Calculated properties

We ran ωB97X-D3(BJ) on gaseous Si(CH2Ph)Cl3⁺ (doublet, cation of: (benzyl)trichlorosilane) and found that its Hirshfeld charge on Si is 0.38 e, its Hirshfeld charge on the benzyl ligand is 0.75 e, its least positive Hirshfeld partial charge among the chlorine atoms is -0.05 e, its most positive stockholder (Hirshfeld) charge of any Cl atom is -0.03 e, its Hirshfeld spin density on Si is 0.05 and its Hirshfeld spin population on the benzyl ligand is 0.92.
When ion-pair production in the gas phase (e + SiH(OH) → Si(OH)⁺ + H⁻ + e) is calculated with PBE0-D3(BJ)//ωB97X-D3(BJ) (remark: not checked against measurements), the 0 K thermochemical limit for the reaction is 9.17 eV.
We ran RPBE//rev-vdW-DF2 on CH2CC adsorbed on Ni(111) (remark: the same calculation in rev-vdW-DF2 missed its lab check) and found that its formation energy relative to CH$_4$(g) and H$_2$(g) is 4.74 eV.
We ran DFT-PBEsol on H_i in an Pt(111)/a-SiO$_2$/Pt(111) stack (1.7 Å from the outermost electrode layer at interface 1, areal density 9.9×10¹³ cm⁻²) (remark: one site in one model) and found that its Bader electron transfer from the defect to the electrode is 0.06 and its atoms-in-molecules (AIM) net charge on the hydrogen atom is 0.06 e.
We ran scalar-relativistic CCSD(T) on the Si + Pb system (two neutral atoms in free space) (lowest-energy electronic solution found, head-on encounter, energy as E$_{CM}$) (remark: not checked against measurements; lacks spin-orbit coupling, which matters here) and found that its r$_{min}$(E = 1 eV) is 1.899 Å, its r$_{min}$(E = 3 eV) is 1.792 Å, its r$_{min}$(E = 10 eV) is 1.596 Å, its r$_{min}$(E = 30 eV) is 1.356 Å and its r$_{min}$(E = 100 eV) is 1.074 Å.
We ran PBEsol ΔSCF on r2SCAN+rVV10 geometries on a surface Al atom (bonded to 3 O, and to N of the adsorbate; 0.3 Å above the adsorbate-free surface's top heavy atom) beside the adsorbed product of the step SiMe2(NMe2)2 → SiMe2(NMe2)* + NMe2* on clean α-Al$_2$O$_3$(0001) (adsorbed at an areal density of 0.73/nm²) (remark: its lab check passed, but had no case like this; its calibration, in a metal, may not carry over; the product may have lower forms) and found that its E$_B$(Al 2p3/2) (adsorbate-free surface E$_{vac}$ = 0, calibrated to one experimental line) is 78.10 eV.
We ran RPBE//r2SCAN+rVV10 on the etch step *RhCl2 + *Cl → RhCl3(g) (the Rh is an adatom, and takes Cl from the terrace) on Rh(111) bearing 4.0 terrace Cl per nm² (0.99 nm² supercell) (remark: not checked against measurements; a higher saddle may lie on the way; its electronic state is in doubt; r2SCAN+rVV10's magnetism here may be an artefact) and found that its reaction barrier is 0.29 eV and its activation energy of the reverse reaction, measured from the adsorbed products is 0.07 eV.
We ran optB88-vdW//rev-vdW-DF2 on Al(iPr-amd)(CH3) adsorbed on Co(0001) (iPr-amd: N,N'-diisopropylacetamidinate) (remark: the same calculation in rev-vdW-DF2 missed its lab check) and found that its formation energy relative to Al(s), CH$_4$(g), NH$_3$(g) and H$_2$(g) is 4.13 eV.
We ran rev-vdW-DF2 on SiH$_2$CH$_2$CHCH$_2$/PtSi(011), Si-terminated, axes b < a < c and found that its minimum adsorbate–surface C–Si distance is 1.95 Å, its minimum adsorbate–surface Si–Pt distance is 2.45 Å, its longest C–C bond in the adsorbed species is 1.57 Å, its d(C–Si) in the adsorbate is 1.92 Å and its maximum Si-H bond length within the adsorbate is 1.51 Å.
We ran harmonic transition-state theory on rev-vdW-DF2 on the Al(CH$_3$)$_2$ + TaCl$_5$ → Al(CH$_3$)$_2$Cl + TaCl$_4$ reaction with all species adsorbed on Al-terminated Al$_3$Ta(110) (remark: this method missed its lab check on barriers; the program warned about an electronic state) and found that its 300 °C reverse rate constant per site at unit coverages, log10(k/s⁻¹) is 0.4.
We ran LAK with a full core hole on r2SCAN geometries on an O atom (neighbours Ga at 1.82 Å (which has 4 O), Ga at 1.90 Å (4 O), In at 2.25 Å (5 O), In at 2.56 Å (7 O); 2.57 Å from the defect) at an O vacancy (charge +2; the missing O was bonded to 2 In and 1 Ga; nearest metals Ga at 2.5 Å, In at 2.5 Å, In at 2.6 Å, Ga at 2.7 Å and In at 3.4 Å) in amorphous ternary oxide containing indium and gallium in a mole ratio of 1 to 1 (1 eV line broadening, absolute energy scale set by the measured peak of ZnO) (remark: not checked against measurements; a learned potential made the glass) and found that its oxygen K-edge photoabsorption cross section at peak 1 of 4 is 1.06 Mb, its cross section at the 2nd of 4 maxima in the O K-edge NEXAFS is 0.84 Mb, its σ$_{abs}$ at the 3rd of 4 O K-edge peaks is 0.55 Mb and its O K-edge XAS peak cross-section (peak 4 of 4) is 0.34 Mb.
When the aqueous cleavage of the Si-H bond of Si(AsH2)(SiH3)(OH)-H (a cluster model of silicon with arsenic) by F⁻ (associative pathway, 3 additional explicit waters, etchant concentration 1 mol/L) is calculated with r2SCAN-D4/SMD//B3LYP-D4 (remark: this method missed its lab check), the reactant-complex free energy at 25 °C, referenced to the free reactants is 14.1 kJ/mol, the relative Gibbs energy of TS1 (Si-F formation, 25 °C, separated reactants taken as zero) is 37.7 kJ/mol, the ΔG of the first intermediate (adduct) vs. separated reactants at 25 °C is 22.7 kJ/mol, the ΔG$_{TS2}$ relative to the free reactants (Si-H breaking, T = 25 °C) is 73.5 kJ/mol, the G(INT2) − G(separated reactants) at 25 °C (bond broken, new group on the center) is 51.9 kJ/mol and the ΔG of the product complex vs. separated reactants (25 °C) is -53.0 kJ/mol.
We ran DFT-PBEsol on Dy-doped, O-deficient tetragonal Hf$_{0.5}$Zr$_{0.5}$O$_2$ (P42/nmc) with Dy on 18.8% of cation sites and compensating vacancies on 4.69% of O sites (fully relaxed, single Hf$_{13}$Zr$_{13}$Dy$_6$O$_{61}$ SQS) (remark: the same calculation in r2SCAN+rVV10 missed its lab check; the tetragonal cell is distorted, and is tetragonal only on average; nearer to cubic than to tetragonal) and found that its average low-frequency dielectric constant at constant strain is 31.1, its lowest principal static κ at fixed strain is 28.0, its middle principal static relative permittivity at fixed strain is 28.5 and its maximum principal value of the clamped static dielectric tensor (constant strain) is 36.9.
When the reaction Ru(EtCp)2 → C14H17Ru* + H* (by C-H scission; Ru(EtCp)2 = bis(ethylcyclopentadienyl)ruthenium) at a full inhibitor layer of diethyl sulfide (bound by Et2S → C4H9S* + ½ H2; 2.7 per nm²), less one molecule per cell, on bare Cu(111) (1.48 nm² cell, gas at 10 Pa) is calculated with transition-state theory on rev-vdW-DF2//r2SCAN+rVV10 (remark: not checked against measurements; the inhibitors move aside, over an unknown barrier; with estimated vibrations), the Arrhenius activation energy of the reaction from the adsorbed state at 250 °C is 1.32 eV, the log10 of the first-order rate constant for reaction of the adsorbed species, in s⁻¹, at 250 °C is 1.2, the log10(k_−1/s⁻¹) for the reverse step at 250 °C is 5.2 and the log10 γ (γ = reaction probability per collision) at 250 °C is -10.0.
We ran DFT-HSE06 on Te$_{\mathrm{O}}$ in monoclinic hafnium oxide (No. 14) (4-fold Hf-coordinated O site, mean distance 2.20 Å, total magnetic moment 0 μB for q = +4 and 1 μB for q = +3) (remark: it has rearranged away from the named sites; one charge is never the lowest (negative U); an unsure charge correction; the host also self-traps holes; such energies were too low in their lab check) and found that its E$_{em}$ for hole capture at q = +3 (vertical, if radiative) is 1.34 eV and its E$_{abs}$ for hole photoemission to the valence band from q = +4 (vertical) is 4.35 eV.
We ran rev-vdW-DF2 on an ordered monolayer of the thiol C10H5F17S (R-SH → RS* + ½ H2, R = 1H,1H,2H,2H-perfluorodecyl) on adsorbate-free Au(111) surface (1-molecule cell, 2.29 molecules/nm²) (remark: without the metal adatoms that real thiolates bind; without the herringbone reconstruction) and found that its gauche defect count of the molecular tails is 0 per cell, its average number of bonds between adsorbate and surface, N$_b$ is 2 per molecule and its average S–Au bond length (molecule–surface) is 2.47 Å.